Computed values

1. non-crystalline SiO<sub>2</sub> with 4.1 surface OH groups per square nanometer, HfCl4 adsorbed on a full inhibitor layer of butanoic acid (bound by nPrCOOH + OH* → C4H7O2* + H2O; 3.4 per nm²), less one molecule per cell,, 1.45 nm² cell: rev-vdW-DF2//r2SCAN+rVV10 (remark: not checked against measurements; one patch of a glass that a learned potential made; the slab has a lower form) molecular adsorption energy (negative if bound) -1.53 eV
2. bare ruthenium(0001), bis(cyclopentadienyl)ruthenium adsorbed on a full inhibitor layer of bis(dimethylamino)dimethylsilane (bound by SiMe2(NMe2)2 → SiC6H17N2* + ½ H2; 1.9 per nm²), less one molecule per cell,, 1.57 nm² cell: rev-vdW-DF2//r2SCAN+rVV10 (remark: not checked against measurements; it binds more strongly between the inhibitors) molecular adsorption energy (negative if bound) -0.91 eV
3. β-Si<sub>3</sub>N<sub>4</sub>(0001) surface terminated with 6.0 OH nm⁻² and 6.0 NH nm⁻², bis(ethylcyclopentadienyl)ruthenium adsorbed on a full inhibitor layer of (dimethylamino)trimethylsilane (bound by SiMe3(NMe2) + H* → SiC3H9* + C2H7N; 2.0 per nm²), less one molecule per cell,, 1.50 nm² cell: rev-vdW-DF2//r2SCAN+rVV10 (remark: not checked against measurements; the slab has a lower form) molecular adsorption energy (negative if bound) -0.99 eV
4. bare tungsten(110), (cyclopentadienyl)tris(dimethylamido)hafnium adsorbed on a full inhibitor layer of butylamine (bound by BuNH2 → C4H10N* + ½ H2; 6.1 per nm²), less one molecule per cell,, 1.48 nm² cell: rev-vdW-DF2//r2SCAN+rVV10 (remark: not checked against measurements) molecular adsorption energy (negative if bound) -0.63 eV